{"compound": "ReCl5", "space_group": "C222_1", "method": "r²SCAN+rVV10", "volume per atom [Å3/atom]": 23.7}